Calculated properties

With GGA-PBE, we obtain for Ti [Fm-3m] a density of electronic states g(E) within roughly 0.4 eV on either side of the Fermi level of 1.698 states/eV per atom.

With MS2, we obtain for barium palladium oxide (Ba₂PdO₃) [Immm] a density of electronic states g(E) within roughly 0.4 eV on either side of the Fermi level of 0.034 states/eV per atom.

Calculations on Ge₇C [P3m1] with r²SCAN yield a density of electronic states g(E) within roughly 0.4 eV on either side of the Fermi level of 0.104 states/eV per atom.

With LDA, we obtain for the neutral Va(S) defect (site 6 of 7) in Ta₃NbS₇Se [P3m1] (36 atoms per supercell) a density of electronic states g(E) within roughly 0.4 eV on either side of the Fermi level of 0.600 states/eV per atom.

Calculations on a neutral V-on-Fe antisite in Li2Fe3VO8 [P63mc] (28-atom cell) with GGA-PBEsol (remark: doubtful) yield a density of electronic states g(E) within roughly 0.4 eV on either side of the Fermi level of 0.519 states/eV per atom, a DOS spin polarization near EF of -77.17 %, a net spin magnetic moment per cell of 3 μB and a largest local magnetic moment (spin contribution) of 1.080 μB.

With PBE+D3(BJ), we obtain for indium bismuth fluoride (In₂BiF) [P4/nmm] a density of electronic states g(E) within roughly 0.4 eV on either side of the Fermi level of 0.291 states/eV per atom.

With GGA-PBE, we obtain for intermetallic AuCuSnBi [Pmm2] a density of electronic states g(E) within roughly 0.4 eV on either side of the Fermi level of 0.408 states/eV per atom.

Calculations on gold nickel oxide (AuNiO₂) [P-4m2] with PBE+U yield a density of electronic states g(E) within roughly 0.4 eV on either side of the Fermi level of 0.323 states/eV per atom.

With GGA-PBEsol, we obtain for the Si(As) defect in ThCr2Si2-type BaRu₂As₂ [I4/mmm] (10% Si doping) a density of electronic states g(E) within roughly 0.4 eV on either side of the Fermi level of 0.388 states/eV per atom.

With GGA-PBEsol, we obtain for vacancy-ordered double perovskite Rb2WCl6 [Fm-3m] (remark: doubtful) a density of electronic states g(E) within roughly 0.4 eV on either side of the Fermi level of 0.752 states/eV per atom.

With GGA-PBEsol, we obtain for Nb₂CN [P3m1] a density of electronic states g(E) within roughly 0.4 eV on either side of the Fermi level of 0.401 states/eV per atom.

With LDA, we obtain for NbAsP [Cm] a density of electronic states g(E) within roughly 0.4 eV on either side of the Fermi level of 0.154 states/eV per atom.

With r²SCAN, we obtain for the B(C) defect in lithium-intercalated graphite (LiC₆) (2.78% B doping) a density of electronic states g(E) within roughly 0.4 eV on either side of the Fermi level of 0.153 states/eV per atom.

Calculations on a neutral Rh vacancy in RhAl2 [P4/mmm] (24-atom cell) with LDA yield a density of electronic states g(E) within roughly 0.4 eV on either side of the Fermi level of 0.405 states/eV per atom.

With GGA-PBEsol, we obtain for lithium silver zinc germanide (Li₄Ag₂ZnGe) [R3m] a density of electronic states g(E) within roughly 0.4 eV on either side of the Fermi level of 0.272 states/eV per atom.

Calculations on the neutral Va(N) defect in tantalum niobium nitride (TaNbN₂) [P-6m2] (48 atoms per supercell) with AM05 yield a density of electronic states g(E) within roughly 0.4 eV on either side of the Fermi level of 0.247 states/eV per atom.